Simulation summary

DFT-PBEsol gives Pd₂RuV (space group P4/mmm) (at the lattice parameters of VRuCo₂) a Debye characteristic temperature from elastic data of 623.9 K.